Computed values

Y2Rh4ZnGa3 (space group P-4m2); r2SCAN; number of 4d electrons per yttrium atom in filled states 1.8; occupied Y 4d band centre relative to E_F -2.69 eV; number of 4d electrons per rhodium atom in filled states 8.5; occupied Rh 4d band centre relative to E_F -2.50 eV; number of 3d electrons per zinc atom in filled states 9.9; occupied Zn 3d band centre relative to E_F -7.32 eV